Compound & Symmetry & System & Method & Remark & Result \\
\hline
TaAs & No. 109 & freestanding 1.17-nm-thick (001)-oriented thin film, thickness: 8 atomic layers, termination: asymmetric (Ta on top), top-side adsorbate: ordered H at 8.4 atoms/nm², temperature: 300 K, transport axis: in-plane <100> with the higher conductance & RPBE on rescaled r²SCAN geometries & not checked against measurements; for the clean film: a lower magnetic state may have been missed & ballistic conductance ratio G/G_clean (same crystallographic direction) 1.30 \\
a-Ta3N5 & - & reaction Ta-N + NH3 → Ta-NH2 + H-N of one molecule with one Ta-N bond, for one 2.04 Å Ta–N linkage taken as typical, its attacked Ta having 6 bonds to N and its outgoing N bridging 4 Ta at 99°, 112° and 127° to the linkage & r²SCAN+rVV10 & a learned potential made the glass; other bonds change too; the attacked bond doesn't fully break & zero-point vibrational energy (ZPVE) correction to the saddle-point energy relative to the free molecule and the gas-free glass -0.01 eV; zero-point energy correction to the reaction energy (relative to the free gas and the empty glass) 0.12 eV \\
a-ZnSnO3 & - & reaction Sn-O + HF → Sn-F + H-O of one molecule with one Sn-O bond, minimum from a search over such bonds & PBE0-D3(BJ) on r²SCAN+rVV10 geometries & the same calculation in r2SCAN+rVV10 missed its lab check on reaction energies; a learned potential made the glass; the search is unsure in glasses with a metal; the attacked bond doesn't fully break & reaction energy relative to the gas-phase molecule and the pristine glass (negative = exothermic) -0.89 eV \\
platinum adatom on niobium (110) & - & - & r²SCAN+rVV10 & this method missed its lab check on metal adatoms & energy of adsorption from the free atom (negative for stable adsorption) -7.061 eV \\
O vacancy with added NH near the interface of amorphous Al2O3 on ZnO(11-20) & - & 0.5 angstroms inside the Al2O3 (amorphous) from interface 1 & TASK & one site in one model; one charge is only metastable; the glass itself may hold the carrier; the passivant doesn't stay bonded at the defect; the same calculation in HSE06 missed its lab check & Fermi level position above the ZnO VBM where the stable charge state changes between +1 and 0 -0.12 eV \\
interstitial H near the interface of pseudomorphic In0.5Ga0.5As on InP(001) & - & 8.9 Å into the In0.5Ga0.5As from interface 1, bonded to 1 As at charge +1, bonded to 1 Ga at charge -1 & r²SCAN & one site in one model; one charge is only metastable; the same calculation in HSE06 missed its lab check & Fermi level position above the In0.5Ga0.5As VBM where the stable charge state changes between +1 and 0 0.81 eV; Fermi level position above the In0.5Ga0.5As VBM where the stable charge state changes between +1 and -1 0.53 eV; Fermi level position above the In0.5Ga0.5As VBM where the stable charge state changes between 0 and -1 0.24 eV \\
initially bare CoSi2(111), ending in a Si-Co-Si trilayer, after adsorbing 8.2 O per nm² & - & 1.10 nm² cell & rev-vdW-DF2//r²SCAN+rVV10 & a rebuilt layer, which a real surface needn't reach & work function Φ 5.49 eV; Φ(modified) − Φ(unmodified) 0.19 eV \\
alpha-quartz SiO2 & No. 154 & gallium–sodium defect pair (Ga_Si–Na_i), charge +1, spin 1/2, about C1 symmetry, nucleus: O with 1 Si at 1.60 Å and 1 Ga at 1.78 Å, 2.73 Å from the atom with the most spin & r²SCAN on HSE06 geometries & HSE06, which gave the structure, may spread the hole too far; in a test radical the isotropic part was over 25% off the all-electron value & isotropic ¹⁷O hyperfine constant A_iso -13.1 MHz; ¹⁷O anisotropic hfi parameter (A∥ − a)/2 -21.6 MHz \\